DFT results

compound  space group  system  functional  remark  result  experiment
Cu₂InAlS₄  I4̄  -  DFT-PBEsol  -  calculated Eg (direct) 0.773 eV  -
ScAlN2  P3m1  -  MS2  -  formation enthalpy -1.50 eV/atom  -
In₃NPAs  P3m1  uniaxial strain ε = +0.75% along [0001]  PBE+D3(BJ)  -  atomic volume 23.4 Å^3/atom  -
CdIn₂Se₂Te₂  Aem2  -  MACE-MPA-0 (machine-learned potential)  -  formation enthalpy -0.49 eV/atom  -
LiCuIn₂Se₄  I4̄  -3.6% (001) biaxial strain, out-of-plane dimension fixed  DFT-PBE  -  lowest zone-centre optic mode frequency (negative when imaginary) 50.77 cm⁻¹  -
PdS2  Pbca  -  PET-MAD-S 1.6 (machine-learned potential)  doubtful: it includes the strain energy of another functional's geometry  formation enthalpy -0.37 eV/atom  formation enthalpy -81.2 kJ/mol (298 K)
Ga5AlN6  R3  -1.6% biaxial strain in the (0001) plane  HSE06@PBE  -  calculated Eg (direct) 3.662 eV  -
Ca2In2O5  Ima2  -  PBEsol+D3(BJ)  -  conduction-band effective mass 0.33 m_0  -
Fe₃Co₃Zn₂C₂  P4mm  -  SevenNet-l3i5 (machine-learned potential)  -  Voigt–Reuss–Hill shear modulus 52.38 GPa; VRH-averaged elastic modulus E 143.9 GPa; elastic stiffness c11 284.5 GPa; elastic stiffness c12 123.9 GPa; elastic stiffness c13 139.5 GPa; elastic stiffness c33 352.5 GPa  -
cubic K₃Sb  -  under an applied pressure of 1.5 GPa  MACE-MPA-0 (machine-learned potential)  -  lowest zone-centre optic mode frequency (negative when imaginary) 87.34 cm⁻¹  -
Ag₂Si₂O₅  P2  -  DFT-PBE  doubtful  harmonic mean of the directional hole effective masses 3.343 m_0  -
ScGaMgO₄  R3m  biaxially strained by +3% in the (101̄0) plane  DFT-PBE  -  conduction-band effective mass 0.39 m_0  -
ScSbTe₃  Immm  under an applied pressure of 4 GPa  DFT-PBE  -  a 4.102 Å; unit cell dimension b 6.064 Å; unit-cell parameter c 22.89 Å; D_calc 6.412 g/cm3; average nearest-neighbor distance 2.925 Å  -
Er3V2Se8  R-3c  -  DFT-PBE  -  formation enthalpy -1.46 eV/atom  -
SnSi₇C₈  P3m1  uniaxial strain ε = +3% along [112̄0]  PW91  -  calculated Eg (direct) 2.320 eV  -
Ge₃C  P4̄m2  +3.6% shear, axes [100] and [001]  DFT-r2SCAN  -  near-Fermi-level density of states (DOS, window half-width ≈ 0.2 eV) 0.082 states/eV per atom  -
Be2GaN2Cl  P-6m2  on the lattice of Be2LuN2Cl  DFT-PBE  -  conduction-band effective mass 0.24 m_0  -
AlBN2  R3m  -  DFT-HSE06  -  calculated VBM–CBM gap 4.46 eV  -
TiSiC₂  P6₃mc  -  DFT-PBEsol  -  formation enthalpy -0.10 eV/atom  -
In₂Ga₂Se₃Te  P3m1  -  PET-OMAD-S+D3(BJ) (machine-learned potential)  -  bulk modulus B0 36 GPa  -
CoPtGeSi  Pmn2₁  -  MACE-MPA-0 (machine-learned potential)  -  atomic volume 14.3 Å^3/atom  -
Ta6WC7  C2/m  -  SCAN  doubtful: it includes the strain energy of another functional's geometry  formation enthalpy -0.49 eV/atom  -
GeSi₂C₃  I4̄m2  lattice fixed to that of PbSi₂C₃  PET-OMat-S (machine-learned potential)  -  Voigt–Reuss–Hill shear modulus 133.5 GPa; VRH-averaged elastic modulus E 274.0 GPa; elastic stiffness c11 293.8 GPa; elastic stiffness c12 -20.99 GPa; elastic stiffness c13 18.32 GPa; elastic stiffness c33 248.7 GPa  -
Sc₃TlN  Pm3̄m  -  MACE-MPA-0 (machine-learned potential)  -  bulk modulus B0 101 GPa  -